DFT results

With r²SCAN, we obtain for the (001) face of titanium silicide Ti3Si (space group P42/n) (terminated by Ti (out of TiSi), with Si (out of TiSi) and Ti beneath) a tensile surface stress averaged over directions of 1.0 N/m.

With r²SCAN, we obtain for the (001) face of Pt2ZnAl intermetallic (space group P4/mmm) (terminated by a half layer of Zn, with Pt beneath) a tensile surface stress averaged over directions of 0.0 N/m.

With r²SCAN, we obtain for the (0001) face of calcium iridium oxide Ca2Ir3O8 (space group R-3m) (Ca-terminated, with 3 O beneath) a tensile surface stress averaged over directions of -0.7 N/m.

With r²SCAN, we obtain for the 6H-SrIrO3(001) surface (space group C2/c) (terminated by a half layer of Ir, with O beneath) a tensile surface stress averaged over directions of -1.3 N/m.

Calculations on the (101) surface of SmCuP2 (space group I4/mmm) (ending in half a plane of P over P and Cu) with r²SCAN yield a tensile surface stress averaged over directions of 0.4 N/m.

Calculations on the (10-1) surface of CoInTiS3 (space group P21/m) (ending in In over S) with r²SCAN yield a tensile surface stress averaged over directions of -0.1 N/m.

Calculations on the rock-salt YP(111) surface (terminated by a half layer of Y, with P beneath) with r²SCAN yield a tensile surface stress averaged over directions of -1.1 N/m.

With r²SCAN, we obtain for the (110) surface of LaAg8Al4 (space group I4/mmm) (ending in half a plane of Al over 2 Ag) a tensile surface stress averaged over directions of 1.0 N/m.

Calculations on the (10-10) face of ZrCoSn intermetallic (space group P-62m) (terminated by a half layer of ZrCoSn, with Sn beneath) with r²SCAN yield a tensile surface stress averaged over directions of 1.6 N/m.

Calculations on the (110) face of yttrium chromium carbide YCr4C4 (space group I4/m) (terminated by a half layer of Y, with C beneath) with r²SCAN yield a tensile surface stress averaged over directions of -0.7 N/m.

Calculations on the CuInSeS(010) surface (space group Cc) (CuS-terminated, with In beneath) with r²SCAN yield a tensile surface stress averaged over directions of 0.1 N/m.

With r²SCAN, we obtain for the (10-10) face of hafnium sulfide Hf2S (space group P-3m1) (terminated by a half layer of S, with Hf beneath) a tensile surface stress averaged over directions of 2.5 N/m.